DFT results

BEEF-vdW on rescaled rev-vdW-DF2 geometries gives the vicinal Mo(321) surface covered by a layer of atomic F (F areal density 10.8 atoms nm⁻²) (remark: the same calculation in rev-vdW-DF2 missed its lab check on pure metals) an integral adsorption energy per F atom relative to gaseous HF − ½ H$_{2}$, negative if exothermic of -1.53 eV.

rev-vdW-DF2 predicts that a layer of atomic F on the Sc-terminated ScSi(010) surface (axes c < a < b, 5.2 F atoms/nm²) (remark: this method missed its lab check on pure metals) has an integral adsorption energy per F atom relative to gaseous HF − ½ H$_{2}$, negative if exothermic of -2.16 eV.

RPBE on rescaled rev-vdW-DF2 geometries gives a layer of atomic F on the N-terminated ε-TaN(10-11) surface (F areal density 9.5 atoms nm⁻²) (remark: the same calculation in rev-vdW-DF2 missed its lab check on pure metals) an integral adsorption energy per F atom relative to gaseous HF − ½ H$_{2}$, negative if exothermic of -1.51 eV.

RPBE on rescaled rev-vdW-DF2 geometries predicts that a layer of atomic F on the Ni-terminated δ-Ni2Si(100) surface (b<a<c, F areal density 9.6 nm⁻²) (remark: the same calculation in rev-vdW-DF2 missed its lab check on pure metals; the clean slab may be magnetic; the layer reconstructs the surface, and other reconstructions may be lower; metastable, as a structure with another adatom moved lies lower) has an integral adsorption energy per F atom relative to gaseous HF − ½ H$_{2}$, negative if exothermic of -0.40 eV.

BEEF-vdW on rescaled rev-vdW-DF2 geometries gives a layer of atomic F on the Pd(111) surface (F areal density 5.0 atoms nm⁻²) (remark: the same calculation in rev-vdW-DF2 missed its lab check on pure metals) an integral adsorption energy per F atom relative to gaseous HF − ½ H$_{2}$, negative if exothermic of 0.54 eV.